Simulation summary

Formula & Space group & Case & Method & Remark & Result \\
\hline
CuCrAsI & R3m, No. 160 & biaxially strained by +1% in the (0001) plane & PBE & - & volume 23.1 Å³ per atom \\
HfTi2VO8 & Cmmm, No. 65 & biaxially strained by -1.6% in the (010) plane & LDA & - & largest spin moment on one atom 0.788 μB; energy relative to the unstrained cell 11.95 meV/atom; mean in-plane stress, positive in tension -11.48 GPa \\
LiIrZn2 & Fm-3m, No. 225 & - & PBE+SOC & - & density of states within about 0.2 eV of the Fermi level 0.312 states/eV per atom; mean Fermi velocity 7.750 10⁵ m/s \\
HfTi3Si4 & Pmn21 & -1.5% biaxial strain in the (001) plane & PW91 & doubtful: the average over energy may be far from the value at the Fermi level itself, and can even change the other way & density of states within about 0.4 eV of the Fermi level 0.382 states/eV per atom \\
Li5HfNAs2 & P4/mmm, No. 123 & - & MACE-MPA-0 (machine-learned potential) & without LO-TO splitting & top optical phonon 569 cm⁻¹ \\
VHf2TaO8 & Cmm2, No. 35 & - & LAK & - & largest spin moment on one atom 1.826 μB \\
ZrSi2C2Sn & P3m1, No. 156 & - & LDA & - & density of states within about 0.2 eV of the Fermi level 0.555 states/eV per atom \\
A15 niobium-germanium & - & - & LDA & - & density of states within about 0.2 eV of the Fermi level 1.435 states/eV per atom \\
HfTa3Si4 & Pmm2 & - & PBE & - & lattice constant a 3.353 Å; lattice constant b 8.006 Å; lattice constant c 4.920 Å; density 10.48 g/cm³; mean distance to the nearest neighbour 2.671 Å \\
PZO (PbZrO3) & Amm2, No. 38 & at a pressure of 1.5 GPa & HSE06 & - & calculated smallest direct gap 3.965 eV \\
ordered Sn0.2Si0.8C & Cm, No. 8 & [010] axis strained uniaxially by +1% & PBEsol & - & longest distance from C to its first shell of neighbours 2.154 Å; mean transverse strain -0.170 % \\
ordered Sc0.5Al0.5N & P4/mmm, No. 123 & biaxially strained by -0.8% in the (100) plane & PBEsol & - & lattice constant c 4.275 Å; density 4.239 g/cm³; mean distance to the nearest neighbour 2.138 Å; shortest distance from Sc to its first shell of neighbours 2.138 Å; longest distance from Sc to its first shell of neighbours 2.140 Å; strain normal to the (100) plane 0.334 % \\
TiMoSi2 & P21/m, No. 11 & [001] axis strained uniaxially by -3.6% & revTPSS & - & calculated band gap 0.00 eV \\
Mo4Se3Te5 & P3m1 & +3.38% shear strain between [1-100] and [0001] & rev-vdW-DF2 & doubtful: the gap is so narrow that the bands may be crossed or inverted & calculated band gap 0.06 eV \\
Ga2AlAs3 & Imm2, No. 44 & - & GLLB-SC & - & calculated smallest direct gap 1.386 eV \\
Pb2CoZnS4 & P4/mmm & - & WC & - & density of states within about 0.2 eV of the Fermi level 0.578 states/eV per atom; spin polarisation near the Fermi level -76.89 %; largest spin moment on one atom 1.491 μB \\